Computed values

Calculations on oxygen vacancy near the a-HfO2/a-In3GaZn2O8 interface (6.0 Å into the amorphous HfO2 from interface 2, total charge +1, reaction: H in the O vacancy → the vacancy + H on a nearby anion) with r²SCAN + transition-state theory with a kT/h prefactor (remark: one path at one site in one model; may include a change elsewhere in the stack; a lower spin state wasn't relaxed; not checked against measurements) yield a common logarithm of the forward rate coefficient in s⁻¹, with zero-point correction, at 125 °C of -22.6 and a common logarithm of the forward rate coefficient in s⁻¹, with zero-point correction, at 400 °C of -7.8.
Calculations on BCl3 adsorbed on OH-terminated amorphous HfO2 (6.7 OH nm⁻²) (coverage 0.84 per nm², intact) with HSE06-D3//r²SCAN+rVV10 (remark: not checked against measurements; one small patch, and a learned potential made the glass; a bond of the surface opens) yield an adsorption energy, defined as E(adsorbate/surface) − E(surface) − E(free adsorbate) of -2.41 eV.
Calculations on an O vacancy (charge +1; the missing O was bonded to 2 In and 1 Ga; nearest metals Ga at 1.8 Å, In at 2.0 Å, In at 2.5 Å, Ga at 3.5 Å and In at 3.5 Å) in amorphous InGaZnO4 (cooled at 270 K/ps) with LAK on r²SCAN geometries (remark: not checked against measurements; a learned potential made the glass; this form is never the stable one in HSE06) yield a second-moment width √M_2 of the full In, Ga and H ESR hyperfine envelope of 95.0 mT, a square root of the second central moment of the full EPR spectrum due to In, Ga and H hyperfine interactions without the nucleus contributing most of 33.0 mT and a PR_spin (fraction of cell, ≈170 atoms) of 0.036.
With DD-PBE0 on HSE06 geometries, we obtain for the phosphorus-vacancy pair (PC–VC) in 4H-SiC (P63mc) (4H polytype, charge +2, spin 1/2, on the quasi-cubic site of C and the quasi-cubic site of C, about C1 symmetry, nucleus: Si with 3 C at 1.87 to 1.91 Å and 1 Si at 2.63 Å, 3.31 Å from the atom with the most spin) a local spin population from Voronoi analysis of 0.078 electrons.